First-principles data

Compound; Space group; Method; Result
Sn4N2TeSe; P-6m2, #187; DFT-HSE06; volume 20 Å³/atom
Pd2Mo3; I4/mmm, #139; rMS-RPBEl; formation energy 0.0 eV/atom